formula, symmetry, case, method, result, experiment
cubic lanthanum oxide, -, -, an optimally tuned hybrid with spin-orbit coupling, computed E_gap 5.57 eV, "La2O3 (C-form, Ia-3): optical gap 5.6 eV (film, onset of strong absorption, UV absorption edge)"
ClNa4O12V3Zn3, "P63, no. 173", -, HSE, computed Eg (direct) 5.23 eV, -
CuLiRhSb(113), "P4/nmm, no. 129", -, GGA-PBEsol, surface energy γ 0.98 J m-2, -
LiRu2Si, Fm-3m, spin-orbit: if heavy, anisotropic Eliashberg theory in r²SCAN, "superconducting transition temperature from anisotropic Eliashberg theory in r2SCAN, including any correction for spin-orbit coupling 6.4 K", -
LiOSbTh, "P4/nmm, no. 129", temperature: 300, Boltzmann equation in r²SCAN, average lattice thermal conductivity at 300 K from the Boltzmann transport equation with r2SCAN 5.94 W/mK; r2SCAN phonon thermal conductivity κph in the direction of poorest heat conduction at 300 K 3.15 W/mK; lattice thermal conductivity anisotropy κ_max/κ_min at 300 K (r2SCAN) 2.3; average frequency-normalised phonon broadening at 300 K at the r2SCAN level 1.4 %; r2SCAN BTE coherent share of κ_lat at 300 K 2.71 %, -
W5Be2Si, I4/mcm, -, r²SCAN, modulus of rigidity (G) 181 GPa; modulus of elasticity in tension 448 GPa, -
Pt2SiS2, Pbcn, -, r²SCAN, computed E_gap 0.19 eV, -
pyrite-type PtSb2, Pa-3, -, r²SCAN+rVV10, modulus of rigidity (G) 73 GPa; modulus of elasticity in tension 182 GPa, -
trirutile-type magnesium bismuthate, -, -, r²SCAN, D_calc 7.81 g/cc; energy relative to the most stable decomposition products 14 meV per atom; cohesive energy per atom 3.98 eV per atom, -
C2MoTc2, "P-6m2, no. 187", -, time-dependent r²SCAN, position of the main maximum of −Im(1/ε) in TD-DFT 28.4 eV, -
Ge31Si, "R-3m, no. 166", -, r²SCAN, atomic volume 22.7 Å^3/atom, -
rock-salt CaO, Fm-3m, temperature: 600, r²SCAN, phonon thermal conductivity along the c axis at 600 K from r2SCAN Boltzmann transport calculations 12.35 W/mK, -
AlGaInKS4, "C2/c, no. 15", "gap: HSE06, wavelength: 193, period: 100, width: 30, height: 150", "Meep, on r²SCAN with the gap of HSE06", wire-grid extinction ratio (ER) at λ = 193 nm 34.5 dB; WGP transmittance at 193 nm 26 %, -
CoGeTa4, "P4/mcc, no. 124", -, r²SCAN, atomic volume 16.1 Å^3/atom, -
Ca2Pd4Sn3, Cmce, -, r²SCAN, imaginary part of the interband dielectric function averaged over 800–2500 nm 43.5; mean absorption cross section per unit volume of a small sphere in water at wavelengths from 700 to 1350 nm 4.6 μm² per μm³; mean absorption cross section per unit volume of a small sphere in water at wavelengths from 400 to 700 nm 29.6 μm² per μm³, -
Sr4Ga10Sn13, I-43m, -, r²SCAN, atomic volume 28.1 Å^3/atom, -